Computed values

crystal & symmetry & system & functional & remark & result \\
\hline
PdNiSb & F-43m & (110) surface, 4.1 Å film & HISS & doubtful & work function Φ 4.84 eV \\
WV₃Ta₂ & R3̄m, #166 & - & r2SCAN & - & a 5.074 Å; cell parameter along the c axis 12.51 Å \\
Pb₄GeTe₅ & I4, #79 & - & HSE06 & - & a 10.14 Å; cell parameter along the c axis 6.498 Å; calculated density 7.653 g/cc; average distance from each atom to its closest neighbor 3.037 Å; min. internuclear distance 2.761 Å \\
Heusler Co₂TiSi(110) surface & - & 8.0 Å film & LDA & - & average DOS within approximately ±0.2 eV of the Fermi level 0.880 states/eV per atom; largest atomic spin magnetic moment 0.000 μB \\
La₅PAs₄ & Immm, #71 & - & r2SCAN & - & ΔEf -1.84 eV atom⁻¹ \\
YAgS2 & - & (001) film, about 12 Å thick (on the ordered crystal's own axes), with Se for the outermost S & PBEsol & - & EA 3.84 eV \\
1T-PdSe2 & P-3m1 & Ni substituting for Pd, 1 in 9 & HSE06 & - & average DOS within approximately ±0.4 eV of the Fermi level 0.291 states/eV per atom \\
Nb₂Ta₃Te₄ & Cm, #8 & - & LDA & - & average DOS within approximately ±0.4 eV of the Fermi level 0.609 states/eV per atom \\
AgHf₆Sb₂(101̄0) surface & P6̄2m, #189 & 6.7 Å film & SevenNet-l3i5 (machine-learned potential) & - & surface energy σ 1.04 J m-2 \\
In₂Au₄Pd & Cmmm, #65 & neutral Pd on the In site, 28-atom cell & PBEsol & - & average DOS within approximately ±0.4 eV of the Fermi level 0.358 states/eV per atom \\
Sc₈As₃Te₄S & R3̄m, #166 & neutral Te on the As site, 32-atom cell, from the pure elements & PBEsol & - & formation energy E_f 0.82 eV \\
zinc metasilicate (ZnSiO₃) & Pnc2, #30 & (010) face, 10.8 Å film & PBEsol & - & EA 4.02 eV \\
MgPd5Al4 & P4/mmm & (110) surface, 6.4 Å film & HSE06 & doubtful: it includes the strain energy of another functional's geometry & surface energy σ 1.31 J m-2 \\
Sn₂CuSb₃ & Cc, #9 & Ga incorporated on the Sn sublattice (site 2 of 2), 1 in 12 & BEEF-vdW & - & average DOS within approximately ±0.4 eV of the Fermi level 0.195 states/eV per atom \\
CdZn₃Y₂Mg & Cm, #8 & - & PET-MAD-S 1.6 (machine-learned potential) & - & volume 20.9 Å³/atom \\
InBSb2 & P3m1 & - & MACE-MPA-0 (machine-learned potential) & - & B0 46 GPa \\